Computed values

compound  space group  theory  result
orthorhombic Cs₈Sb₂S  Immm, orthorhombic  r2SCAN+rVV10  n(S 3p) per atom summed over filled states 5.4; normalized first moment of the occupied S 3p projected density of states about the VBM -1.88 eV
Sc2Fe6Ge3  P-62m  DFT-r2SCAN  n(Sc 3d) per atom summed over filled states 1.9; barycentre of the filled part of the Sc 3d band referenced to the Fermi energy -2.05 eV; n(Fe 3d) per atom summed over filled states 6.8; barycentre of the filled part of the Fe 3d band referenced to the Fermi energy -2.52 eV; n(Ge 4s) per atom summed over filled states 1.5; barycentre of the filled part of the Ge 4s band referenced to the Fermi energy -9.24 eV
monoclinic C₁₀H₈O₆Pb  C2/c, monoclinic  r2SCAN+rVV10  n(Pb 6s) per atom summed over filled states 1.9; normalized first moment of the occupied Pb 6s projected density of states about the VBM -5.09 eV; n(Pb 6p) per atom summed over filled states 0.9; normalized first moment of the occupied Pb 6p projected density of states about the VBM -3.34 eV; n(H 1s) per atom summed over filled states 0.6; normalized first moment of the occupied H 1s projected density of states about the VBM -5.45 eV
monoclinic C₁₃H₁₅F₃N₂OS  P2₁, monoclinic  r2SCAN+rVV10  n(C 2p) per atom summed over filled states 2.7; normalized first moment of the occupied C 2p projected density of states about the VBM -4.78 eV; n(H 1s) per atom summed over filled states 0.6; normalized first moment of the occupied H 1s projected density of states about the VBM -4.87 eV; n(O 2p) per atom summed over filled states 4.8; normalized first moment of the occupied O 2p projected density of states about the VBM -2.78 eV
Ti₂Eu₂O₇ pyrochlore  -  DFT-r2SCAN  n(Eu 5d) per atom summed over filled states 1.1; normalized first moment of the occupied Eu 5d projected density of states about the VBM -3.30 eV; n(Eu 4f) per atom summed over filled states 6.2; normalized first moment of the occupied Eu 4f projected density of states about the VBM -1.02 eV; n(Ti 3d) per atom summed over filled states 1.9; normalized first moment of the occupied Ti 3d projected density of states about the VBM -3.48 eV
orthorhombic Pb₂OSe  Pnma, orthorhombic  DFT-r2SCAN  n(Se 4p) per atom summed over filled states 4.5; normalized first moment of the occupied Se 4p projected density of states about the VBM -1.84 eV
hexagonal Hg₃AsS₄Br  P6₃mc, hexagonal  DFT-r2SCAN  n(Hg 5d) per atom summed over filled states 9.9; normalized first moment of the occupied Hg 5d projected density of states about the VBM -6.12 eV; n(As 4s) per atom summed over filled states 1.8; normalized first moment of the occupied As 4s projected density of states about the VBM -10.13 eV; n(As 4p) per atom summed over filled states 2.7; n(S 3p) per atom summed over filled states 4.7
orthorhombic InSc₄SbO  Cmcm, orthorhombic  DFT-r2SCAN  n(Sc 3d) per atom summed over filled states 1.8; barycentre of the filled part of the Sc 3d band referenced to the Fermi energy -2.22 eV; n(In 5s) per atom summed over filled states 1.3; barycentre of the filled part of the In 5s band referenced to the Fermi energy -6.05 eV; n(In 5p) per atom summed over filled states 2.9; barycentre of the filled part of the In 5p band referenced to the Fermi energy -1.84 eV
rhombohedral Ba₂AsAt  R3̄m, rhombohedral  r2SCAN+rVV10  n(Ba 5p) per atom summed over filled states 6.0; normalized first moment of the occupied Ba 5p projected density of states about the VBM -12.89 eV; n(As 4s) per atom summed over filled states 1.8; normalized first moment of the occupied As 4s projected density of states about the VBM -8.26 eV; n(As 4p) per atom summed over filled states 5.0; normalized first moment of the occupied As 4p projected density of states about the VBM -0.31 eV
ScNiIr2B  P4/mmm  DFT-r2SCAN  n(Sc 3d) per atom summed over filled states 1.7; barycentre of the filled part of the Sc 3d band referenced to the Fermi energy -3.13 eV; n(Ni 3d) per atom summed over filled states 8.8; barycentre of the filled part of the Ni 3d band referenced to the Fermi energy -2.13 eV; n(Ir 5d) per atom summed over filled states 8.0; barycentre of the filled part of the Ir 5d band referenced to the Fermi energy -3.48 eV
YHfZn4  Pmmm  DFT-r2SCAN  n(Y 4d) per atom summed over filled states 2.7; barycentre of the filled part of the Y 4d band referenced to the Fermi energy -2.01 eV; n(Hf 5d) per atom summed over filled states 3.6; barycentre of the filled part of the Hf 5d band referenced to the Fermi energy -1.81 eV; n(Zn 3d) per atom summed over filled states 9.9; barycentre of the filled part of the Zn 3d band referenced to the Fermi energy -7.27 eV
tetragonal Zn₂AgPd  P4/mmm, tetragonal  DFT-r2SCAN  n(Pd 4d) per atom summed over filled states 9.6; barycentre of the filled part of the Pd 4d band referenced to the Fermi energy -3.31 eV; n(Ag 4d) per atom summed over filled states 9.9; barycentre of the filled part of the Ag 4d band referenced to the Fermi energy -5.39 eV; n(Zn 3d) per atom summed over filled states 10; barycentre of the filled part of the Zn 3d band referenced to the Fermi energy -7.64 eV
Ca2MgPt2Sn3  Cm  DFT-r2SCAN  n(Pt 5d) per atom summed over filled states 9.2; barycentre of the filled part of the Pt 5d band referenced to the Fermi energy -3.61 eV; n(Sn 5s) per atom summed over filled states 1.6; barycentre of the filled part of the Sn 5s band referenced to the Fermi energy -7.66 eV; n(Sn 5p) per atom summed over filled states 3.2; barycentre of the filled part of the Sn 5p band referenced to the Fermi energy -3.12 eV
monoclinic C₉H₇BrN₂O₄  P2₁, monoclinic  r2SCAN+rVV10  n(C 2p) per atom summed over filled states 2.6; normalized first moment of the occupied C 2p projected density of states about the VBM -5.51 eV; n(H 1s) per atom summed over filled states 0.6; normalized first moment of the occupied H 1s projected density of states about the VBM -6.72 eV; n(O 2p) per atom summed over filled states 4.5; normalized first moment of the occupied O 2p projected density of states about the VBM -4.29 eV
monoclinic Ag₂Sr₂Ba₃  C2/m, monoclinic  DFT-r2SCAN  n(Ba 5p) per atom summed over filled states 6.0; barycentre of the filled part of the Ba 5p band referenced to the Fermi energy -14.57 eV; n(Ag 4d) per atom summed over filled states 9.9; barycentre of the filled part of the Ag 4d band referenced to the Fermi energy -4.96 eV
hexagonal Bi₂AlHf₆  P6̄2m, hexagonal  DFT-r2SCAN  n(Hf 5d) per atom summed over filled states 3.1; barycentre of the filled part of the Hf 5d band referenced to the Fermi energy -1.83 eV; n(Al 3p) per atom summed over filled states 2.4; barycentre of the filled part of the Al 3p band referenced to the Fermi energy -2.56 eV; n(Bi 6s) per atom summed over filled states 1.5; barycentre of the filled part of the Bi 6s band referenced to the Fermi energy -12.13 eV